Ba6As3Br2Cl in P-3m1 | r2SCAN+rVV10 | formation energy per atom -1.94 eV atom⁻¹
La2MgPt3P4 in P-4m2, No. 115 | DFT (r2SCAN) | formation energy per atom -1.14 eV atom⁻¹
La3Zn2Ga in Cmmm, No. 65 | DFT (r2SCAN) | formation energy per atom -0.43 eV atom⁻¹
Cd2MnSe3 in Cc, No. 9 | r2SCAN+rVV10 | formation energy per atom -0.78 eV atom⁻¹
CaNi2Cu4 in I4/mmm, No. 139 | DFT (r2SCAN) | formation energy per atom -0.02 eV atom⁻¹
Ca2PdZn3Al4 in P-4m2 | DFT (r2SCAN) | formation energy per atom -0.41 eV atom⁻¹
SrIr2Zn3 in P6/mmm | DFT (r2SCAN) | formation energy per atom -0.38 eV atom⁻¹
Na3AuTe2 in R-3c, No. 167 | r2SCAN+rVV10 | formation energy per atom -0.85 eV atom⁻¹